Computed values

DFT (PBEsol) run on platinum disulphide, ultrathin sheet finished: average in-plane Young's modulus of the sheet = 82.86 N/m
DFT (PBEsol) run on F2GeI2Sn, ultrathin sheet finished: average in-plane Young's modulus of the sheet = 52.91 N/m